Computed values

GGA-PBE run on tetragonal HfTaC2 (P4/mmm) finished: near-Fermi-level density of states (DOS, window half-width ≈ 0.2 eV) = 0.265 states/eV per atom, average electron speed at the Fermi level = 8.006 10⁵ m/s
r²SCAN run on HfGeO4 (Cmmm), neutral H interstitial, 24-atom cell, from the pure elements (remark: doubtful: it includes the strain energy of another functional's geometry) finished: formation energy E_f = 1.1 eV
GGA-PBE run on rock-salt SnTe (Fm-3m), neutral Cu interstitial, 32-atom cell, Te-rich finished: formation energy E_f = 1.1 eV
GGA-PBEsol run on orthorhombic ordered W0.5Mo0.5(010) surface (Cmmm), film thickness 13.4 Å finished: mean distance to the closest neighbouring atom = 2.671 Å, vertical distance between the film's topmost and bottommost nuclei = 10.98 Å, minimum atomic pair distance r_min = 2.638 Å
GGA-PBEsol run on orthorhombic TiSi2O6 (C222), neutral titanium vacancy (V_Ti), 36-atom simulation cell finished: net magnetic moment of the simulation cell (spin only) = 4 Bohr magnetons, highest spin moment of any atom = 0.711 Bohr magnetons
r²SCAN run on YGe3 (Cmcm), (001) surface, 7.8 Å film finished: specific surface energy = 0.9 J/m²
GGA-PBE run on tetragonal YInN2(110) surface (P4/mmm), film thickness 9.5 Å finished: workfunction = 3.6 eV
mBJ run on monoclinic ScInGaN3 (Cm) finished: calculated band gap = 2.1 eV